Simulation summary

We ran r2SCAN on the F_O defect in melt-quenched amorphous InGaZnO₄ (quench rate: 3 K/ps) (on a threefold O site with In neighbors at 2.06, 2.09 and 2.10 Å in the pristine host, Fermi energy at the conduction band edge, with respect to ½F₂ and ½O₂) (remark: a learned potential made the glass; not checked against measurements; one site in one model) and found that its formation energy (charge +1) is -1.11 eV.
We ran optB88-vdW//rev-vdW-DF2 on NH2 adsorbed on Ru(0001) (remark: the same calculation in rev-vdW-DF2 missed its lab check) and found that its formation energy (against NH3(g) and H2(g)) is -0.73 eV.
When the MoO(OH)/Mo(110) adsorption system is calculated with optB88-vdW//rev-vdW-DF2 (remark: the same calculation in rev-vdW-DF2 missed its lab check), the formation energy (against Mo(s), H2O(g) and H2(g)) is -2.04 eV.